Mg5VO6 [C2/m], (010) surface, 13.4 Å film
functional: r2SCAN meta-GGA
average nearest-neighbor distance: 2.056 Å
slab thickness d between the centres of the outermost atoms: 11.85 Å
minimum atomic pair distance r_min: 1.961 Å

(001)-oriented Al₂Au₅Zn₂ surface [C2/m, monoclinic], 10.4 Å thick
functional: rev-vdW-DF2
E_vac − E_F: 4.8 eV

Bi₂Sb₄Se₃Te₆ [Cm, monoclinic]
functional: HSE12s
calculated band gap E_g: 0.4 eV

Hf₄SSe₉Ti, neutral titanium antisite on the hafnium site (site 2 of 4) in a sheet, 30-atom host supercell
functional: DFT-LDA
conduction band minimum below the vacuum level: 5.5 eV

Na2LaYTe4 [P2/m]
functional: r2SCAN meta-GGA
calculated band gap E_g: 1.7 eV

AgGaS2 [Pna21], (010) surface, 7.9 Å film
functional: r2SCAN+D3(BJ)-ATM
conduction band minimum below the vacuum level: 3.9 eV

(110)-oriented AuMgY₂ surface [P4/mmm, tetragonal], 7.8 Å thick
functional: GGA-PBEsol
E_vac − E_F: 3.6 eV

AgAs₂CuGa₄Te₄ [C222, orthorhombic]
functional: GGA-PBEsol
remark: doubtful: it relaxed to a cell whose proportions differ from the given one's by over 8%
bulk modulus B: 58 GPa

(100)-oriented CdHgS₂ surface [P4̄m2, tetragonal], 14.5 Å thick
functional: HISS
calculated band gap E_g: 2.0 eV

N₃O₂Zr₈ [C2/m, monoclinic], hafnium at the zirconium position (next to 2 N and 2 O), substituted fraction x = 1/16
functional: HSE06 hybrid DFT
substitutional energy: 0.2 eV

Ta9Pd25Si2 [Immm], middle pair
functional: r2SCAN meta-GGA
minimum Si–Si separation: 3.909 Å

Co₃Sc₂Zr [P3̄m1, trigonal], neutral vacancy on the scandium sublattice (site 1 of 3), relative to the pure elements, supercell of 36 atoms
functional: PET-OMat-S (machine-learned potential)
formation energy E_f: 2.9 eV